Simulation summary

Task: estimate the DFT-PBEsol result for the (10-10) surface of Lu4IrCuZn2 (space group R-3m) (6.9 Å film).
Answer: work function 3.41 eV

Q: What does DFT-PBEsol give for a two-dimensional (2D) nanosheet of ordered GeS₀.₂₅Te₀.₇₅?
A: The ionization potential is 4.13 eV.

Task: estimate the DFT-PBEsol result for SnPbSe₂ (space group P4/mmm, tetragonal) (remark: doubtful: the cell and its end members may not have kept one structure).
Answer: energy of mixing from PbSe and SnSe in the Fm-3m structure 7.325 meV/atom

Task: estimate the HSE06@PBE result for Au₂O₃(010) surface (space group Fdd2, orthorhombic) (12.8 Å thick) (remark: doubtful: the step to a band edge, which was taken from another method's bands, may not hold here).
Answer: ionization potential 7.43 eV

Task: estimate the MACE-MPA-0 (machine-learned potential) result for potassium replacing barium in Ba₂MgB₆O₁₂ (space group R3̄, rhombohedral) (1 of 4 replaced).
Answer: substitution energy 3.65 eV

Q: What does DFT (r2SCAN) give for ThSi₂(110) surface (space group I4₁/amd, tetragonal) (4.3 Å thick)?
A: The work function is 3.63 eV.

Task: estimate the DFT-PBEsol result for CrPd₃Co₂O₆(010) surface (space group C2/m, monoclinic) (8.5 Å thick).
Answer: mean distance to the nearest neighbour 1.897 Å, distance between the film's outermost nuclei 7.098 Å and shortest distance between two atoms 1.818 Å

Q: What does optB86b-vdW give for a sheet of Nb2STe2Se?
A: The work function is 5.19 eV.

Q: What does TPSS give for copper replacing lithium in LiAg₃ (space group P6₃/mmc, hexagonal) (25% Cu substitution) (remark: doubtful)?
A: The density of states within about 0.4 eV of the Fermi level is 0.287 states/eV per atom.

Q: What does DFT-PBEsol give for SnGeSeTe(010) surface (space group Cm, monoclinic) (8.4 Å thick)?
A: The electron affinity is 4.05 eV.

Q: What does DFT-PBE give for a (110) thin film of TiH₂ (roughly 8 Å in thickness, outermost Ti sites occupied by Lu)?
A: The height between the outermost atoms is 6.707 Å and the distance from a replaced site to the nearest atom of the rest of the film is 2.035 Å.

Task: estimate the DFT-PBE result for Ag₂AlF₅ (space group P4/mmm, tetragonal).
Answer: mean electron effective mass 0.49 electron masses

Task: estimate the SevenNet-l3i5+D3(BJ) (machine-learned potential) result for LiNbO3-type LiTaO₃(112̄0) surface (5.1 Å thick).
Answer: surface energy 1.30 J/m²

Task: estimate the PBE+D3(BJ) result for Lu2AlGaO6 (space group R3) (remark: doubtful: it includes the strain energy of another functional's geometry).
Answer: formation energy -2.98 eV per atom

Q: What does PW91 give for Li₃LaAg₄ (space group Im3̄m, cubic) (remark: doubtful: the cell and its end members may not have kept one structure)?
A: The energy of mixing from LiAg and LaAg in the Pm-3m structure is 166.2 meV/atom.

Task: estimate the SevenNet-l3i5 (machine-learned potential) result for a neutral hafnium interstitial in ordered Hf₀.₅Zr₀.₅O₂ (space group Pc, monoclinic) (24-atom supercell, referenced to the pure elements).
Answer: formation energy 4.52 eV

Task: estimate the PBE+D3(BJ) result for WMoS₂Te₂ (space group P3m1, trigonal).
Answer: computed widest gap near the Fermi level 0.409 eV and computed gap between filled and empty levels 0.409 eV

Q: What does MACE-MPA-0 (machine-learned potential) give for the (10-10) surface of GaSe (space group P63/mmc) (13.1 Å film)?
A: The surface energy is 0.22 J/m².

Task: estimate the MACE-MPA-0 (machine-learned potential) result for the neutral platinum vacancy in LaPt₄In (space group F4̄3m, cubic) (24-atom supercell, referenced to the pure elements).
Answer: formation energy 1.71 eV

Q: What does PET-OMat-S (machine-learned potential) give for Ni₂GaSb(100) surface (space group Pmn2₁, orthorhombic) (5.5 Å thick)?
A: The surface energy is 1.11 J/m².

Task: estimate the DFT-PBEsol result for MgZrRuGa(110) surface (space group F4̄3m, cubic) (6.8 Å thick).
Answer: mean distance to the nearest neighbour 2.702 Å, distance between the film's outermost nuclei 4.785 Å and shortest distance between two atoms 2.584 Å

Task: estimate the LAK result for ordered Ge₀.₅Si₀.₅O₂(100) surface (space group Pmn2₁, orthorhombic) (8.3 Å thick).
Answer: electron affinity 5.37 eV

Q: What does DFT-PBE give for a neutral aluminum antisite on the arsenic site (next to 3 Al and 1 Ga) in Ga₂AlPAs₂ (space group P3m1, trigonal) (cell size N_atoms = 24)?
A: The mean outward shift of the defect site's first shell of neighbours is 0.073 Å and the largest shift of a host atom is 0.097 Å.

Task: estimate the DFT (LDA) result for In₂Al₂As₂SbP (space group Pm, monoclinic).
Answer: volume 25.4 Å³ per atom